Computed values

* gaseous SiCpMe, name: (cyclopentadienyl)(methyl)silicon: CCSD(T)//ωB97X-D3(BJ) (remark: not checked against measurements) IE_v 8.02 eV, IE_ad 7.21 eV, AEA with rearrangement upon electron attachment 0.36 eV, vertical detachment energy of the rearranged negative ion 0.92 eV
* gaseous CoCl(CO)3, name: tricarbonylchlorocobalt: ωB97M-V//ωB97X-D3(BJ) (remark: not checked against measurements; a ground state's spin is unsure) IE_v 8.83 eV, IE_ad 8.23 eV, adiabatic electron affinity 1.68 eV
* gaseous Ir(MeCp)(C2H4)2, name: bis(ethylene)(methylcyclopentadienyl)iridium: ωB97M-V//ωB97X-D3(BJ) (remark: not checked against measurements) IE_v 7.44 eV, IE_ad 6.85 eV
* gaseous AlMe2(CH2SiMe3), name: dimethyl(trimethylsilylmethyl)aluminium: PBE0-D3(BJ)//ωB97X-D3(BJ) IE_v 8.75 eV, IE_ad 8.00 eV
* gaseous CoOI, name: iodooxocobalt: CCSD(T)//ωB97X-D3(BJ) (remark: not checked against measurements; includes a large, rough spin-orbit shift) IE_v 9.70 eV
* gaseous Ni(N2), name: (dinitrogen)nickel: CCSD(T)//ωB97X-D3(BJ) (remark: not checked against measurements; a large triples correction) IE_v 7.45 eV, IE_ad 7.31 eV, AEA (anion consists of loosely bound fragments) 0.27 eV
* gaseous GeO, name: germanium monoxide: B2GP-PLYP-D3(BJ)//ωB97X-D3(BJ) IE_v 11.32 eV
* gaseous InOCl, name: chlorooxoindium: PBE0-D3(BJ)//ωB97X-D3(BJ) (remark: not checked against measurements) IE_v 9.51 eV, IE_ad 9.29 eV, vertical first electron affinity 1.04 eV, adiabatic electron affinity 2.12 eV, anion vertical detachment energy 3.12 eV
* gaseous NbEtF4, name: ethyltetrafluoroniobium: r2SCAN-D4//ωB97X-D3(BJ) (remark: not checked against measurements) IE_v 10.34 eV, IE_ad 9.06 eV, vertical first electron affinity 0.68 eV, adiabatic electron affinity 1.36 eV, anion vertical detachment energy 1.79 eV
* gaseous SiH2(NEtMe), name: (ethylmethylamido)dihydridosilicon: PBE0-D3(BJ)//ωB97X-D3(BJ) (remark: not checked against measurements) IE_v 7.01 eV, IE_ad 6.29 eV, vertical first electron affinity 0.26 eV, adiabatic electron affinity 1.01 eV, anion vertical detachment energy 1.80 eV
* gaseous SiCl(OMe)3, name: chlorotrimethoxysilane: B2GP-PLYP-D3(BJ)//ωB97X-D3(BJ) (remark: not checked against measurements) IE_v 10.77 eV, IE_ad 10.05 eV
* gaseous IrF3, name: iridium trifluoride: r2SCAN-D4//ωB97X-D3(BJ) (remark: not checked against measurements) IE_v 10.76 eV, vertical first electron affinity 2.38 eV